Crystal	Case	Functional	Remark	Result
SiCl2CH3 adsorbed on the Si-terminated TiSi(210) surface (b < c < a)	-	rev-vdW-DF2	-	nearest-neighbour Si_ads–Ti_surf distance 2.50 Å; nearest-neighbour Cl_ads–Ti_surf distance 2.52 Å; d(C–H) in the adsorbate 1.10 Å; d(C–Si) in the adsorbate 1.89 Å; maximum Si-Cl bond length within the adsorbate 2.29 Å
SiCl2SiCl3 adsorbed on Si-terminated C54-TiSi2(111)	-	rev-vdW-DF2	-	nearest-neighbour Si_ads–Ti_surf distance 2.61 Å; shortest bond from adsorbate Si to surface Si 2.87 Å; maximum Cl-Si bond length within the adsorbate 2.14 Å; r(Si–Si) within the adsorbate 2.38 Å
SiF3(ads) on Ti5Si3(0001) with Si/Ti termination	-	rev-vdW-DF2	the program warned about an electronic state	nearest-neighbour Si_ads–Ti_surf distance 2.64 Å; nearest-neighbour F_ads–Ti_surf distance 2.27 Å; maximum F-Si bond length within the adsorbate 1.68 Å
SiH2Cl2 adsorption complex on clean Ti(0001)	coverage 0.84 per nm², reacted: split into SiH (on Ti), H (on Ti) and 2 × Cl (on Ti), 1 Si-H and 2 Si-Cl bonds opened	rev-vdW-DF2	the program warned about an electronic state	shortest interfacial Si-Ti bond, adsorbate Si to substrate Ti 2.51 Å